Computed values

At the HSE06-D3(BJ)//r2SCAN+rVV10 level, the etch step (*O)Si(OH)3 + H2O(g) → *OH + Si(OH)4(g) (H2O breaking the last Si-O back bond, with a neighbouring group of the surface as the proton's relay; once the site has reacted with 2 H2O) on amorphous Si2N2O with 1.7 NH2, 3.4 OH and 3.4 NH per nm² (at the Si that starts bonded to O at 1.62, O at 1.63, O at 1.63 and O at 1.68 Å, whose 1.68 Å bond breaks, 1.18 nm² cell) (remark: one patch of a glass that a learned potential made; one site of one small amorphous model; the saddle covers only a later part of the step; the surface is metastable, as it has a lower form) shows a computed electronic band gap of the thin slab in the transition structure, with surface states included of 4.69 eV.

According to DD-RSH-CAM, interstitial H in Al8SbAs7 [F-43m] (an ordered alloy) has a nearest-neighbour distance d_NN of H (neighbour: As), charge +1 of 1.57 Å and a nearest-neighbour distance d_NN of H (neighbour: Al), charge -1 of 1.88 Å.

At the r2SCAN+rVV10 on rev-vdW-DF2 geometries level, an ordered monolayer of the phosphonic acid C18H39O3P (R-PO(OH)2 → RPO3* + H2, R = octadecyl) on pristine Ni(111) (coverage 3.21 molecules nm⁻², 1 per surface cell) (remark: not checked against measurements) shows a per-molecule reaction energy ΔE_r (from the uncoated surface and gaseous reactant, ΔE_r < 0 favorable) of -2.72 eV and a surface work function prior to functionalisation of 5.01 eV.

According to r2SCAN on r2SCAN+rVV10 geometries, an F atom (in F4Ta; bonded to Ta; one of 2 alike) of reacted TaF5 (split into F4Ta (on Hf and O) and F (on Hf)) on bare monoclinic HfO2(-111) (coverage 0.76 per nm²) (remark: other products may be lower) has an initial-state Bader charge of F (no core hole) of -0.66 e, a q_Bader(F) with the core hole (hole charge included) of 0.04 e, a ΔN_Bader of the adsorbate (core-hole state minus ground state, overestimates charge transfer) of 0.28 and a max–min spread in initial-state F 1s chemical shifts among like atoms of 0.27 eV.

According to harmonic transition-state theory on optB88-vdW//rev-vdW-DF2, the reaction Pt(CH2CHCH2)2* → Pt(CH2CHCH2)* + CH2CHCH2* on Si-terminated PtSi(011) (axes b < a < c) precovered with 5.7 Cl per nm² (cell cross-section 1.58 nm^2) (remark: the same calculation in rev-vdW-DF2 missed its lab check on clean surfaces' barriers; the saddle is mainly another motion than the bond's breaking; may be too fast, as any rise to the separated fragments isn't counted) has a lg(k_fwd/s⁻¹) at 200 °C of 9.9, a lg(k_fwd/s⁻¹) at 300 °C of 10.5, a lg(k_fwd/s⁻¹) at 400 °C of 10.9 and a log10 of the reactive uptake coefficient at 300 °C, excluding site blocking by the layer of -2.3.

According to HSE06 ΔSCF on r2SCAN+rVV10 geometries, a surface O atom (bonded to 3 In, and to In of the adsorbate; 0.4 Å below the adsorbate-free surface's top heavy atom) beside the adsorbed product of the step O-InMe2* + O3 → O-InMe(CH2-OOOH)* (earlier: InMe3 binds at O-H and loses Me as CH4) on bixbyite-phase In2O3(111) after hydroxylation, with 3.4 OH/nm² in bridging positions (at a coverage of 0.56/nm²) (remark: its lab check passed, but had no case like this; the product may have lower forms) has an O 1s binding energy (referenced to the vacuum level of the adsorbate-free surface, calibrated to one measured line) of 534.22 eV and a ΔE_B(O 1s) relative to the substrate line of 0.39 eV.

According to scalar-relativistic r2SCAN, an isolated La⁰–Pb⁰ atom pair (lowest electronic state found, unrestricted calculation) has a ⟨S²⟩ value at R = 2.6 Å of 0.81.

According to rev-vdW-DF2//r2SCAN+rVV10, the ligand transfer F* + SiF3Cl → Cl* + SiF4, which hands Cl to a top Ga atom (originally bonded to 3 F and 2 O) on (010) surface of fluorinated β-Ga2O3, 11.6 F atoms/nm² (1.37 nm^2 surface supercell) (remark: not checked against measurements; includes a rearrangement after desorption; the ligand ends on another atom; the surface is metastable, as it has a lower form) has a reaction energy of the product desorption step of -0.51 eV.

According to harmonic transition-state theory on r2SCAN+rVV10//rev-vdW-DF2, dissociation of Ru(C6H6)(chd)* into Ru(cyclo[CCHCHCHCHCH])(chd)* and H* on Ru(10-15) predosed with 5.9 CO per nm² (1.69 nm² cell, chd: 1,3-cyclohexadiene) (remark: the same calculation in rev-vdW-DF2 missed its lab check on clean surfaces' barriers; any barrier to entering the layer is left out; may be too fast, as any rise to the separated fragments isn't counted) has a log10 of the reactive uptake coefficient at 300 °C, excluding site blocking by the layer of 0.0.

According to PBEsol on HSE06 geometries, nitrogen-site carbon next to nitrogen-site oxygen in AlN (charge +1, spin 1/2, about C1 symmetry, nucleus: Al with 2 N at 1.86 to 1.87 Å, 1 C at 1.91 Å and 1 O at 1.96 Å, 1.91 Å from the atom with the most spin) has a quadrupole coupling constant C_Q(²⁷Al) of 15.4 MHz and an atomic spin population (Voronoi partitioning) of 0.004 electrons.

At the DFT (r2SCAN) level, zirconium-site titanium next to an oxygen monovacancy in m-ZrO2 (defect charge +2, O site with CN = 3, host d(O–Zr) = 2.05–2.16 Å) shows a net atomic charge from Bader analysis for one O atom 1.9 Å from the center of the defect of -1.28 e, a net atomic charge from Bader analysis for one O atom 2.0 Å from the center of the defect of -1.23 e, a net atomic charge from Bader analysis for one O atom 2.2 Å from the center of the defect of -1.31 e, a net atomic charge from Bader analysis for one O atom 2.4 Å from the center of the defect of -1.33 e, a net atomic charge from Bader analysis for one Zr atom 2.8 Å from the center of the defect of 2.64 e and a mean Bader charge per atom for 2 O atoms lying 2.9 Å from the defect center of -1.29 e.

At the optB88-vdW//rev-vdW-DF2 level, the reaction MoCp(CO)2(NO)* → MoCp(CO)2* + NO* on Mo(321) precovered with 10.8 O per nm² (cell cross-section 1.67 nm^2) (remark: the same calculation in rev-vdW-DF2 missed its lab check on clean surfaces' barriers; the clean surface's value is doubtful) shows a transition-state destabilisation relative to the clean surface, both energies referenced to the gas (positive = less stable) of 3.24 eV.

At the binary-encounter-Bethe (BEB) theory on G0W0 levels//ωB97X-D3(BJ) level, gaseous SeH(NH2) (name: amidohydridoselenium) (remark: not checked against measurements) shows a total ionization cross section at an incident electron energy of 70 eV of 7.64 Å², a total ionization cross section at an incident electron energy of 100 eV of 7.22 Å², a total ionization cross section at an incident electron energy of 200 eV of 5.51 Å², a total ionization cross section at an incident electron energy of 500 eV of 3.13 Å² and a total ionization cross section at an incident electron energy of 1000 eV of 1.87 Å².

According to rev-vdW-DF2, atomic H adsorbed on Ir(111) precovered with 3.7 N per nm² (1.61 nm² cell) (remark: this method missed its lab check on clean surfaces) has a formation energy E_f with respect to gaseous H2 of -0.48 eV.

According to r2SCAN+rVV10 on rescaled rev-vdW-DF2 geometries, a substitutional Nb impurity at a lattice site 1.8 Å beneath the (100) surface of Rh (remark: the same calculation in rev-vdW-DF2 missed its lab check on pure metals) has a Nb-for-Rh substitution energy vs. solid niobium and rhodium of -2.31 eV and a segregation energy ΔE_seg referenced to a like site 3.7 Å beneath the surface (negative values favour this site) of -0.56 eV.

According to r2SCAN+rVV10, GaAs(110) (initially clean) + 0.7 HCl(ads) per nm² (1.35 nm^2 surface supercell) (remark: from a provisional projection) has an average ICOHP of the H-As bonds for added H coordinated to 1 As of -6.02 eV and an ICOBI_avg (H–As) for added H with 1 H–As bonds of 0.95.